{"formula": "LuSi (lutetium monosilicide)", "sg": "Cmcm, #63", "case": "Lu excess of 0.2 at.%", "xc": "RPBE + dilute-defect thermodynamics", "remark": "the same calculation in r2SCAN missed its lab check on diffusion in compounds", "effective activation energy of Lu vacancy diffusion along the c axis at 300 °C (formation + migration) [eV]": 5.57, "effective activation energy of Si vacancy diffusion along the c axis at 300 °C (formation + migration) [eV]": 1.01, "Q_eff ∥ c (300 °C, Lu antisite-vacancy pair, formation + migration) [eV]": 2.05, "effective E_a of diffusion by the divacancy mechanism at 300 °C, c direction, sum of formation and migration energies [eV]": 4.28, "effective diffusion activation energy, interstitial Lu, c direction, 300 °C, including formation and migration contributions [eV]": 6.08, "effective diffusion activation energy, interstitial Si, c direction, 300 °C, including formation and migration contributions [eV]": 5.70}